We ran hybrid DFT (HSE06) on As on Si's site next to interstitial F in α-quartz SiO2 (space group P3221) (charge +1, spin 1/2, about C1 symmetry, nucleus: O with 1 As at 1.68 Å and 1 Si at 1.68 Å, 2.38 Å from the atom with the most spin) and found that its principal component of A(¹⁷O) with the smallest absolute value is 5.74 MHz, its oxygen-17 hyperfine interaction tensor eigenvalue with the middle absolute value is 6.05 MHz, its ¹⁷O principal hyperfine coupling constant (largest in magnitude) is -16.9 MHz and its core contribution to the ¹⁷O Fermi contact term is 6.01 MHz. When a complex of a vacancy on the germanium sublattice and a fluorine interstitial defect (V_Ge–Fᵢ) in zinc-blende SiGe (an ordered alloy, charge -1, spin 1, about Cs symmetry, nucleus: Si with 4 Ge at 2.40 to 2.41 Å, 2.41 Å from the atom with the most spin, mean of 2 alike) is calculated with DD-PBE0 on HSE06 geometries, the spin-up minus spin-down electron count in the atom's Voronoi cell is 0.053 electrons. We ran r²SCAN+rVV10 on the etch step (*NH)2(*O)Si(OH) + HF(g) + HF(g) → (*NH)(*O)SiF(OH) + *NH2 + HF(g) (HF breaking the Si-N back bond, with a second HF as the proton's relay) on amorphous Si₂N₂O terminated with 1.7 NH₂, 3.4 OH and 3.4 NH groups per nm² (at the Si atom initially bonded to two O (1.62, 1.66 Å) and two N (1.70, 1.73 Å), 1.73 Å bond cleaved, 1.18 nm² surface cell) (remark: one patch of a glass that a learned potential made; one site of one small amorphous model; the surface is metastable, as it has a lower form) and found that its slab HOMO energy vs. vacuum before the reaction step is -5.58 eV and its vacuum-aligned LUMO level of the starting slab is -1.15 eV. We ran DD-r²SCAN on As on Si's site in β-Si3N4 (space group P63/m) (net spin 1 μB at charge -2 and 0 μB at charge -3) (remark: it has rearranged away from the named sites; one charge is never the lowest (negative U); such values missed their lab check) and found that its Franck–Condon energy EFC in final charge state -2, from the ground-state geometry of initial charge state -3 is 1.23 eV, its dimensionless Huang–Rhys coupling constant S for the defect relaxing in charge state -2 from its charge -3 geometry is 31, its ħω_eff, charge state q = -2, along the -2/-3 configuration coordinate is 35 meV, its Franck–Condon energy EFC in final charge state -3, from the ground-state geometry of initial charge state -2 is 1.17 eV, its dimensionless Huang–Rhys coupling constant S for the defect relaxing in charge state -3 from its charge -2 geometry is 29 and its ħω_eff, charge state q = -3, along the -2/-3 configuration coordinate is 35 meV. We ran rev-vdW-DF2 on adsorbed CHNCH on Al/Co-terminated CoAl(110) and found that its net charge of the adsorbed species by Bader analysis is -1.72 e, its work-function difference between the surface with and without the adsorbate, one adsorbate per 0.91 nm² is -0.33 eV and its harmonic ν_max of the adsorbate is 3006 cm⁻¹. We ran r²SCAN+rVV10 on a free-standing (110) film of 8 cation layers cut from polar orthorhombic (Pca21) HfO2 (polar axis c, at +1.5% biaxial strain, bare) (remark: the same calculation in HSE06 missed its lab check; the k-mesh can miss a band edge) and found that its ionization energy (IE) from the bulk VBM to the mean vacuum level of the two faces is 6.24 eV. When the gas-phase dissociative electron attachment e⁻ + TiCl3(acac) → TiCl2(acac) + Cl⁻ (acac: acetylacetonato) is calculated with PBE0-D3(BJ)//ωB97X-D3(BJ) (remark: not checked against measurements), the thermochemical threshold at 0 K is -0.54 eV. When the Cu(111)/bcc Ta(110) CSL heterointerface containing Ru (most stable site, 1 solute atom per 0.78 nm² of interface area, commensurate at 14:10 surface cells, rotation 10.2°, ε(Ta) = 3.1% and -2.7%) is calculated with DFT (r2SCAN) (remark: an idealized interface, with no sites tried inside the Ta), the solute-to-nearest-Ta distance for the Ru solute is 2.49 angstrom, the solute-to-nearest-Cu distance for the Ru solute is 2.55 angstrom, the Bader charge of the Ru solute is -0.70 e and the ruthenium solute atomic volume from Voronoi analysis is 13.5 Å^3.